Calculated properties

Q: What does HSE06 (relaxed in HSE06) + transition-state theory with r2SCAN prefactors give for amorphous gallium zinc oxide (Ga:Zn = 1:2 in atomic ratio) with interstitial hydrogen (S3 (156-atom structural model)) (remark: a learned potential made the glass; the activation energy is too high, to judge by measurements)?
A: The log10 of the defect diffusion coefficient in cm²/s at 100 °C, with the Fermi level at the CBM and trapping at charge -1 is -18.1.

Task: estimate the HISS + transition-state theory with r2SCAN prefactors result for H_i defect in amorphous In-Ga-Zn oxide, cation ratio In:Ga:Zn = 2:2:1 (S6 (168-atom structural model)) (remark: a learned potential made the glass; the activation energy is too high, to judge by measurements; corrected for the glass's own relaxation).
Answer: defect diffusivity at 100 °C in charge state +1, as log10(D in cm²/s) -17.4, defect diffusivity at 200 °C in charge state +1, as log10(D in cm²/s) -14.0, defect diffusivity at 300 °C in charge state +1, as log10(D in cm²/s) -11.8 and defect diffusivity at 400 °C in charge state +1, as log10(D in cm²/s) -10.2

Q: What does r2SCAN + transition-state theory give for amorphous InGaZnO4 containing an H_i defect (S1 (168-atom structural model)) (remark: a learned potential made the glass; the activation energy is too high, to judge by measurements)?
A: The defect diffusivity at 100 °C in charge state +1, as log10(D in cm²/s) is -16.1.

Task: estimate the r2SCAN + transition-state theory result for amorphous indium gallium oxide (In:Ga = 1:1 in atomic ratio) with interstitial hydrogen (S2 (180-atom structural model)) (remark: a learned potential made the glass; the activation energy is too high, to judge by measurements).
Answer: defect diffusivity at 100 °C in charge state +1, as log10(D in cm²/s) -17.7

Task: estimate the HSE06 (relaxed in HSE06) + transition-state theory with r2SCAN prefactors result for H_i defect in amorphous In-Ga-Sn oxide, cation ratio In:Ga:Sn = 4:1:1 (S1 (155-atom structural model)) (remark: a learned potential made the glass; the activation energy is too high, to judge by measurements on In-Ga-Zn oxides).
Answer: defect diffusivity at 100 °C in charge state +1, as log10(D in cm²/s) -18.4, defect diffusivity at 200 °C in charge state +1, as log10(D in cm²/s) -14.9, defect diffusivity at 300 °C in charge state +1, as log10(D in cm²/s) -12.6 and defect diffusivity at 400 °C in charge state +1, as log10(D in cm²/s) -11.0

Task: estimate the HISS + transition-state theory with r2SCAN prefactors result for an O vacancy in amorphous In2O3 (180-atom sample no. 2) (remark: a learned potential made the glass; not checked against measurements; corrected for the glass's own relaxation).
Answer: defect diffusivity at 100 °C in charge state +2, as log10(D in cm²/s) -21.0, defect diffusivity at 200 °C in charge state +2, as log10(D in cm²/s) -16.6, defect diffusivity at 300 °C in charge state +2, as log10(D in cm²/s) -13.8 and defect diffusivity at 400 °C in charge state +2, as log10(D in cm²/s) -11.8

Task: estimate the r2SCAN + transition-state theory result for H_i defect in amorphous In-Ga-Zn oxide, cation ratio In:Ga:Zn = 3:1:2 (sample-averaged value) (remark: a learned potential made the glass; the activation energy is too high, to judge by measurements).
Answer: defect diffusivity at 100 °C in charge state +1, as log10(D in cm²/s) -17.3, defect diffusivity at 200 °C in charge state +1, as log10(D in cm²/s) -14.0 and defect diffusivity at 300 °C in charge state +1, as log10(D in cm²/s) -11.9

Task: estimate the HISS + transition-state theory with r2SCAN prefactors result for H_i defect in amorphous In-Ga-Zn oxide, cation ratio In:Ga:Zn = 1:1:4 (sample-averaged value) (remark: a learned potential made the glass; the activation energy is too high, to judge by measurements).
Answer: defect diffusivity at 100 °C in charge state +1, as log10(D in cm²/s) -18.4 and defect diffusivity at 200 °C in charge state +1, as log10(D in cm²/s) -14.8

Task: estimate the r2SCAN + transition-state theory result for amorphous indium silicon oxide (In:Si = 14:1 in atomic ratio) with interstitial hydrogen (S4 (152-atom structural model)) (remark: a learned potential made the glass; the activation energy is too high, to judge by measurements on In-Ga-Zn oxides).
Answer: defect diffusivity at 100 °C in charge state +1, as log10(D in cm²/s) -15.1, defect diffusivity at 200 °C in charge state +1, as log10(D in cm²/s) -12.3, defect diffusivity at 300 °C in charge state +1, as log10(D in cm²/s) -10.5 and defect diffusivity at 400 °C in charge state +1, as log10(D in cm²/s) -9.2

Task: estimate the HSE06 + transition-state theory with r2SCAN prefactors result for an interstitial H atom in amorphous InGaSnZnO of composition In:Ga:Sn:Zn = 2:1:1:2 (sample-averaged value) (remark: a learned potential made the glass; the activation energy is too high, to judge by measurements on In-Ga-Zn oxides).
Answer: defect diffusivity at 100 °C in charge state +1, as log10(D in cm²/s) -18.6, defect diffusivity at 200 °C in charge state +1, as log10(D in cm²/s) -14.9, defect diffusivity at 300 °C in charge state +1, as log10(D in cm²/s) -12.5 and defect diffusivity at 400 °C in charge state +1, as log10(D in cm²/s) -10.8

Q: What does HISS + transition-state theory with r2SCAN prefactors give for V_O in amorphous In-Ga-Zn-O (In:Ga:Zn = 3:1:1 at. ratio) (S6 (168-atom structural model)) (remark: a learned potential made the glass; not checked against measurements)?
A: The log10 of the defect diffusion coefficient in cm²/s at 100 °C, with the Fermi level at the CBM and trapping at charge 0 is -26.2 and the log10 of the defect diffusion coefficient in cm²/s at 200 °C, with the Fermi level at the CBM and trapping at charge 0 is -20.6.

Task: estimate the DD-PBE0 + transition-state theory with r2SCAN prefactors result for interstitial H in amorphous In-Hf oxide (In:Hf = 5:1) (mean over samples) (remark: a learned potential made the glass; the activation energy is too high, to judge by measurements on In-Ga-Zn oxides).
Answer: log10 of the defect diffusion coefficient in cm²/s at 100 °C, with the Fermi level at the CBM and trapping at charge -1 -18.4, log10 of the defect diffusion coefficient in cm²/s at 200 °C, with the Fermi level at the CBM and trapping at charge -1 -14.8, log10 of the defect diffusion coefficient in cm²/s at 300 °C, with the Fermi level at the CBM and trapping at charge -1 -12.4 and log10 of the defect diffusion coefficient in cm²/s at 400 °C, with the Fermi level at the CBM and trapping at charge -1 -10.7

Task: estimate the r2SCAN + transition-state theory result for interstitial H in amorphous In-Ge oxide (In:Ge = 5:1) (155-atom sample no. 2) (remark: a learned potential made the glass; the activation energy is too high, to judge by measurements on In-Ga-Zn oxides; corrected for the glass's own relaxation).
Answer: defect diffusivity at 100 °C in charge state +1, as log10(D in cm²/s) -19.7, defect diffusivity at 200 °C in charge state +1, as log10(D in cm²/s) -15.9, defect diffusivity at 300 °C in charge state +1, as log10(D in cm²/s) -13.4 and defect diffusivity at 400 °C in charge state +1, as log10(D in cm²/s) -11.7